First-principles data

Within HSE06, PbTeO4 (space group P21/c) is found to have a computed smallest direct gap of 3.20 eV.

Within r2SCAN, C15 ZrMo2 (space group Fd-3m) is found to have a charge-current spin polarization P_j (majority spin positive) of 0.00 %, a minimum plasma energy ħω_p over all directions of 5.09 eV, an ω_p (maximum over directions) of 5.09 eV, a ρλ of 12.0 10⁻¹⁶ Ω m², a resistivity–mean free path product along the most favorable axis of 12.0 10⁻¹⁶ Ω m² and a ρ × λ (worst-case axis) of 12.0 10⁻¹⁶ Ω m².

In experiments on ZnGeAs2 (I-42d), the hole mass is 0.4 m_e (chalcopyrite). Within G0W0 from r2SCAN, with spin-orbit coupling where it matters, averaged at 300 K, over all directions, chalcopyrite ZnGeAs2 (space group I-42d) (start: r²SCAN, carriers: holes) is found to have an average hole effective mass (G0W0) of 0.33 m₀.

SrAgInP2 (space group P3m1) was studied in r2SCAN, where its bulk modulus B_0 equals 55 GPa.

CuAuAl2Te4 (space group I-42m) (temperature: 600, bands: hse06, carriers: electrons, doping: 19) was studied in perturbation theory (r2SCAN), where its electronic dielectric constant supplied to AMSET equals 9.4.

Ca4SiN4 (space group P-43m) was studied in PBEsol, where its computed smallest direct gap equals 1.17 eV.

LiMg6AlO8 (space group Fm-3m) was studied in r2SCAN+rVV10, where its bulk modulus B_0 equals 168 GPa.

Within HSE06, ordered Sn0.5Ge0.5Se2 (space group P4_122) is found to have a computed E_g of 0.6 eV.

Within LDA, the (0001) surface of Rb3Au3Zn4 (space group P-3m1) is found to have an electron work function of 1.7 eV.

Within PBEsol, the (211) surface of Ti2WRe (space group Fm-3m) is found to have an electron work function of 4.1 eV.

Within r2SCAN, BaHfF6 (space group R-3) is found to have a net magnetic moment μ of 0.0 μB/atom.

Within r2SCAN, NbSiO4 (space group I4_1/amd) is found to have a D_calc of 4.80 g/cm³, a decomposition energy (negative if stable) of 101 meV per atom and a cohesive energy (E_coh) of 6.55 eV atom⁻¹.

ScBr2Cl (space group C2/m) (temperature: 300) was studied in r2SCAN+rVV10, where its lattice contribution to the thermal conductivity at 300 K, maximized over direction (Boltzmann equation, r2SCAN functional) equals 5.57 W/m·K, its isotope-pure κ_ph at T = 300 K, averaged over directions (BTE, r2SCAN) equals 3.12 W/m·K, its fractional four-phonon contribution to the inverse lifetime of heat-carrying phonons at 300 K from Boltzmann transport theory at the r2SCAN level equals 14.6 %, its r2SCAN BTE mean free path Λ_50 at 50% thermal conductivity accumulation at 300 K equals 11.0 nm, its lattice thermal conductivity κ_a at 300 K from r2SCAN BTE calculations equals 1.05 W/m·K and its phonon thermal conductivity along b at 300 K from r²SCAN Boltzmann transport calculations equals 5.57 W/m·K.

When AlN (P63mc) is measured, the thermal conductivity is 170 W/(m K) (manufacturer's data) and the thermal conductivity is 260 W/(m K) (ceramic, >99.8% purity). AlN (space group F-43m) (temperature: 300) was studied in Boltzmann equation in PET-MAD, on a structure that the potential relaxed and DFT didn't, where its wave-like tunneling fraction of κ_L at 300 K from the Boltzmann transport equation with a machine learning potential equals 0.64 %, its relative weight of the four-phonon channel in the scattering of phonons that carry heat, from MLIP-based Boltzmann transport at 300 K equals 2.4 %, its cutoff MFP giving half of the total lattice thermal conductivity at 300 K by the BTE with a machine-learned force field equals 151.3 nm, its κ_ph(300 K) along a from Boltzmann transport with a machine-learned force field equals 289.65 W/m·K, its BTE-calculated LTC along the b axis at 300 K using a machine-learning force field (MLFF) equals 289.65 W/m·K and its κ_L along c at 300 K (MLIP-BTE) equals 289.65 W/m·K.

MnRh2O4 (space group Pnma) was studied in r2SCAN+U, where its shear modulus μ equals 69 GPa and its Young's modulus equals 186 GPa.

Within r2SCAN+U, Ba12Ni11O33 (space group R32) is found to have a D_calc of 6.11 g/cm³ and a decomposition energy (negative if stable) of 7 meV per atom.

BeGa2SnO6 (space group Pnma) was studied in r2SCAN with the gap of HSE06, with independent particles, where its largest principal value of the long-wavelength refractive index n_∞ equals 1.89 and its single-oscillator energy E_0 equals 11.1 eV.

Within evGW0 from r2SCAN, AlSiCN (space group Pmn2_1) is found to have an E_g^dir (evGW₀) of 5.44 eV.

Within r2SCAN, the (11-20) BaMg2Bi2 surface (space group P-3m1) is found to have an E_surf of 0.5 J/m^2.

Cs2BaPbCl6 (space group P2_1/c) was studied in r2SCAN+rVV10, where its D_calc equals 3.74 g/cm³ and its cohesive energy (E_coh) equals 3.73 eV atom⁻¹.

CuSbTe2 (space group C2/m) was studied in AMSET without the carriers' screening of phonons (r2SCAN's bands fitted to HSE06's, with spin-orbit coupling), where its ratio of POP to total scattering rate for holes in the pristine crystal at T = 600 K equals 84 %, its ratio of the maximum p-type power factor along the best axis to the worst-axis power factor at the same carrier concentration (AMSET, 600 K) equals 4.5, its maximum p-type power factor along the best axis at 600 K from AMSET equals 36.4 μW/(cm K²), its p-type conductivity at p = 10¹⁹ cm⁻³ and 600 K (AMSET) equals 66 S/cm and its μ_p from AMSET at 600 K and 10¹⁹ holes/cm³ equals 41 cm² V⁻¹ s⁻¹.

Within PBEsol, Sc6SeS4 (space group C2/m) is found to have a net magnetic moment μ of 0.0 μB/atom.

AgZn2Al (space group Pmm2) was studied in r2SCAN, where its shear modulus μ equals 31 GPa and its Young's modulus equals 84 GPa.

Measurements on AlP (sphalerite, F-43m) find a thermal conductivity of 92 W/(m K) (300 K). Within r2SCAN+rVV10, AlP (space group P6_3mc) (temperature: 300) is found to have a c-axis phonon thermal conductivity κ_ph at T = 300 K (Boltzmann transport equation, r²SCAN meta-GGA) of 76.20 W/m·K.

LiHf3N4 (space group I-43m) was studied in r2SCAN, where its ratio of the second-largest to the largest principal plasma energy equals 1, its solar-weighted absorptance of a planar surface equals 60 %, its visible light transmittance of a film 200 nm thick equals 20 %, its localised surface plasmon Q factor (−ε_1/ε_2) for 555 nm light equals 0.00, its reflectance at 555 nm equals 11 % and its difference in %R between polarizations (λ = 555 nm) equals 0 points.

Within r2SCAN, Pd2PtCd2In (space group Pmc21) is found to have a formation energy from the elements of -0.5 eV atom⁻¹.

Li2AuSn (space group F-43m) was studied in r2SCAN, where its plasma energy (minimum over polarisation directions) equals 6.81 eV, its ratio of the second-largest to the largest principal plasma energy equals 1, its solar-weighted absorptance of a planar surface equals 31 %, its visible light transmittance of a film 10 nm thick equals 83 %, its localised surface plasmon Q factor (−ε_1/ε_2) for 633 nm light equals 2.78 and its reflectance at 633 nm equals 78 %.

Sb2O2(SO4) (space group C2/c) was studied in r2SCAN, where its formation energy from the elements equals -1.4 eV atom⁻¹.

Within r2SCAN+rVV10, Ba9Cd4Sb8Te (space group Imm2) is found to have a D_calc of 5.46 g/cm³, a decomposition energy (negative if stable) of 26 meV per atom and a cohesive energy (E_coh) of 3.43 eV atom⁻¹.

CsGaP2 (space group Cmme) was studied in HSE06, where its computed smallest direct gap equals 1.08 eV.

the (110) Ni2In2O7 surface (space group Fd-3m) (spin-unpolarized) was studied in r2SCAN+U (remark: may be polar), where its E_surf equals 1.8 J/m^2.

Within r2SCAN, InNb4O6 (space group P4/mmm) is found to have a D_calc of 6.71 g/cm³, a decomposition energy (negative if stable) of 138 meV per atom, a cohesive energy (E_coh) of 6.32 eV atom⁻¹ and a density of states at the Fermi energy of 0.27 per eV per atom.